First-principles data

Task: estimate the r2SCAN+rVV10 result for CdF6HgSr [P-6, #174].
Answer: mean atomic volume 12.8 Å3/atom

Task: estimate the GGA-PBE result for IrMg2Sn2 [Pn-3m, #224].
Answer: mass per unit volume 6.63 g cm⁻³, E_compound − E_competing phases 172 meV per atom, energy of cohesion 3.46 eV atom⁻¹ and density of states at the Fermi energy 0.79 per eV per atom